At the r2SCAN level, an O atom (neighbours Ga at 1.84 Å (which has 4 O), Zn at 2.06 Å (5 O), In at 2.10 Å (5 O); 3.33 Å from the defect) at an O vacancy (charge +1; the missing O was bonded to 3 In and 1 Zn; nearest metals Zn at 1.8 Å, In at 2.2 Å, In at 2.4 Å, In at 2.5 Å and Zn at 3.0 Å) in InGaZnO<sub>4</sub> in the amorphous phase (remark: not checked against measurements; a learned potential made the glass; this form is never the stable one in HSE06) shows a one-third of the trace of the ¹⁷O hyperfine tensor of -32.5 MHz, a smallest-magnitude ¹⁷O A-tensor principal component of -22.6 MHz, a ¹⁷O HFC tensor principal value of intermediate magnitude of -22.7 MHz and a principal value of A(¹⁷O) with the largest magnitude of -52.2 MHz.
According to LAK on r²SCAN geometries, an O atom (neighbours Ga at 1.83 Å (which has 4 O), Ga at 1.90 Å (3 O), Ga at 1.94 Å (5 O); 2.32 Å from the defect) at an O vacancy holding two H (charge +1; as H2; the missing O was bonded to 4 Ga; nearest metals Ga at 1.9 Å, Ga at 2.2 Å, Ga at 2.3 Å, Ga at 2.3 Å and Ga at 3.3 Å) in a-InGaO (In:Ga = 1:2) (remark: not checked against measurements; a learned potential made the glass; this form is never the stable one in HSE06) has a one-third of the trace of the ¹⁷O hyperfine tensor of -40.5 MHz, a smallest-magnitude ¹⁷O A-tensor principal component of -29.2 MHz, a ¹⁷O HFC tensor principal value of intermediate magnitude of -29.6 MHz and a principal value of A(¹⁷O) with the largest magnitude of -62.6 MHz.
At the r2SCAN level, an O atom (neighbours Ga at 1.86 Å (which has 5 O), Ga at 1.94 Å (5 O), Zn at 1.99 Å (5 O), Zn at 2.16 Å (5 O); 2.51 Å from the defect) at interstitial H (charge 0; as H on metal; nearest metals Zn at 1.7 Å, Zn at 2.4 Å, Ga at 2.6 Å, Zn at 2.9 Å and Ga at 3.0 Å) in a-GaZnO (Ga:Zn = 1:1) (remark: a learned potential made the glass; this form is never the stable one in HSE06) shows a one-third of the trace of the ¹⁷O hyperfine tensor of -36.4 MHz, a smallest-magnitude ¹⁷O A-tensor principal component of -19.7 MHz, a ¹⁷O HFC tensor principal value of intermediate magnitude of -19.9 MHz and a principal value of A(¹⁷O) with the largest magnitude of -69.5 MHz.
At the LAK on r²SCAN geometries level, an O atom (neighbours Ga at 1.89 Å (which has 3 O), Ga at 1.95 Å (4 O), Ga at 1.97 Å (6 O), Zn at 2.04 Å (4 O); 2.46 Å from the defect) at an O vacancy (charge +1; the missing O was bonded to 3 Ga and 1 Zn; nearest metals Ga at 1.7 Å, Ga at 2.1 Å, Ga at 2.1 Å, Zn at 2.7 Å and Ga at 3.5 Å) in amorphous Ga-Zn oxide (Ga:Zn = 5:1) (remark: not checked against measurements; a learned potential made the glass; this form is never the stable one in HSE06) shows a one-third of the trace of the ¹⁷O hyperfine tensor of -57.2 MHz, a smallest-magnitude ¹⁷O A-tensor principal component of -46.9 MHz, a ¹⁷O HFC tensor principal value of intermediate magnitude of -47.3 MHz and a principal value of A(¹⁷O) with the largest magnitude of -77.5 MHz.
At the LAK on r²SCAN geometries level, an O atom (neighbours Ga at 1.86 Å (which has 4 O), Ga at 1.93 Å (5 O), Ga at 2.02 Å (5 O); 2.68 Å from the defect) at an O vacancy holding one H (charge 0; as H on metal; the missing O was bonded to 3 Ga; nearest metals Ga at 1.4 Å, Ga at 1.8 Å, Ga at 2.6 Å, Ga at 3.4 Å and Ga at 3.5 Å) in amorphous Ga2O3 (remark: not checked against measurements; a learned potential made the glass; this form is never the stable one in HSE06) shows a one-third of the trace of the ¹⁷O hyperfine tensor of -94.0 MHz, a smallest-magnitude ¹⁷O A-tensor principal component of -70.0 MHz, a ¹⁷O HFC tensor principal value of intermediate magnitude of -72.0 MHz and a principal value of A(¹⁷O) with the largest magnitude of -139 MHz.
According to LAK on r²SCAN geometries, an O atom (neighbours Ga at 1.85 Å (which has 4 O), Ga at 1.88 Å (5 O), In at 2.18 Å (5 O); 2.32 Å from the defect) at interstitial H (charge 0; as H on metal; nearest metals In at 2.2 Å, Ga at 2.7 Å, Ga at 2.9 Å, Zn at 3.0 Å and Zn at 3.0 Å) in a-In–Ga–Zn–O with cation ratio In:Ga:Zn = 1:3:2 (remark: a learned potential made the glass; this form is never the stable one in HSE06) has a one-third of the trace of the ¹⁷O hyperfine tensor of -33.0 MHz, a smallest-magnitude ¹⁷O A-tensor principal component of -17.9 MHz, a ¹⁷O HFC tensor principal value of intermediate magnitude of -18.5 MHz and a principal value of A(¹⁷O) with the largest magnitude of -62.6 MHz.